Calculated properties

compound; system; theory; remark; average QTAIM (Bader) charge of the interlayer O atoms [e]; smallest distance between an oxygen atom and any ruthenium atom [Å]
7 O atoms per nm² between two hcp Ru(0001) crystals; listed from the bottom up, close-packed rows parallel; r²SCAN; "an idealized interface; a lower structure may exist"; -0.90; 1.96